β-Si3N4 in P63/m, interstitial Si, charge +1, spin 1/2, about S6 symmetry, nucleus: N with 3 Si at 1.73 to 1.74 Å, 3.25 Å from the atom with the most spin, mean of 6 alike by PBEsol on HSE06 geometries -> isotropic part of the nitrogen-14 hyperfine tensor 2.36 MHz, b(¹⁴N) in A∥ = a + 2b 0.74 MHz, quadrupolar coupling constant CQ for nitrogen-14 -2.19 MHz, Voronoi atomic spin population ρ 0.023 electrons